Computed values

| Crystal | Symmetry | Method | Remark | Formation energy [eV per atom] |
|---|---|---|---|---|
| NbPt3 | I4/mmm | r2SCAN+SOC | doubtful: it includes the strain energy of another functional's geometry | -0.7 |
| MgSc3Ir2 | P4/mmm | rev-vdW-DF2 | doubtful: it includes the strain energy of another functional's geometry | -0.7 |
| Ni1 Si2 Sr1 | #160 | DFT-r2SCAN | - | -0.5 |
| Mg5 S1 Se4 | #71 | vdW-DF | doubtful: it includes the strain energy of another functional's geometry | -1.4 |
| Cd3 Mg1 Te4 | #221 | TM | - | -0.4 |
| Mn1 Pd5 | #12 | DFT-r2SCAN | not the ground state | -0.3 |
| Pb3Se2Te | P-3m1 | SevenNet-0 (machine-learned potential) | - | -0.5 |
| Cd2 Cs2 K1 Mg2 Rb1 Sb4 | #42 | DFT-PBEsol | - | -0.5 |